| Crystal | Space group | Method | Result |
|---|---|---|---|
| Al2Te3 | Cc | the study of doping limits (r2SCAN, against HSE06's band edges) | Fermi-level limit for hole doping, measured upward from the top of the valence band -0.17 eV; E_CBM − E_pin for n-type doping 0.49 eV; minimum of the electron and hole doping limits -0.17 eV |
| KNbSe₂ | P6₃/mmc | the study of doping limits (r2SCAN+rVV10, against HSE06's band edges) | Fermi-level limit for hole doping, measured upward from the top of the valence band -2.65 eV; E_CBM − E_pin for n-type doping 1.45 eV |
| gallium antimonate | P2₁/c | the study of doping limits (r2SCAN, against HSE06's band edges) | Fermi-level limit for hole doping, measured upward from the top of the valence band 1.75 eV |
| In₇O₁₂Sc | R3̄ | the study of doping limits (r2SCAN, against HSE06's band edges) | Fermi-level limit for hole doping, measured upward from the top of the valence band 0.94 eV; E_CBM − E_pin for n-type doping -1.69 eV |
| Hf₂N₂Te | C2/c | the study of doping limits (r2SCAN, against HSE06's band edges) | Fermi-level limit for hole doping, measured upward from the top of the valence band -0.44 eV; E_CBM − E_pin for n-type doping -0.07 eV |
| Cd2ZnS3 | Cmc21 | the study of doping limits (r2SCAN+rVV10, against HSE06's band edges) | Fermi-level limit for hole doping, measured upward from the top of the valence band -0.20 eV; E_CBM − E_pin for n-type doping -0.48 eV; higher of the two doping limits, each measured into the gap from its band edge -0.20 eV |
| NaPSr | P6̄2m | the study of doping limits (r2SCAN+rVV10, against HSE06's band edges) | Fermi-level limit for hole doping, measured upward from the top of the valence band -0.29 eV; E_CBM − E_pin for n-type doping -0.09 eV |
| wurtzite-derived Zn2SbN3 | Cmc21 | the study of doping limits (r2SCAN+rVV10, against HSE06's band edges) | Fermi-level limit for hole doping, measured upward from the top of the valence band 1.12 eV; E_CBM − E_pin for n-type doping -1.02 eV |
| Al₃Cu₅In₂O₁₀ | C2/m | the study of doping limits (r2SCAN, against HSE06's band edges) | Fermi-level limit for hole doping, measured upward from the top of the valence band -0.54 eV; E_CBM − E_pin for n-type doping 1.57 eV |
| pyrochlore yttrium dititanate | Fd3̄m | the study of doping limits (r2SCAN, against HSE06's band edges) | Fermi-level limit for hole doping, measured upward from the top of the valence band 1.57 eV; E_CBM − E_pin for n-type doping 0.43 eV |
| CuP₂S₆Y | P2₁ | the study of doping limits (r2SCAN, against HSE06's band edges) | Fermi-level limit for hole doping, measured upward from the top of the valence band 0.93 eV; E_CBM − E_pin for n-type doping 1.84 eV |
| Cd₁₁Hg₅P₃₂ | P1 | the study of doping limits (r2SCAN+rVV10, against HSE06's band edges) | Fermi-level limit for hole doping, measured upward from the top of the valence band -0.63 eV; E_CBM − E_pin for n-type doping 0.15 eV |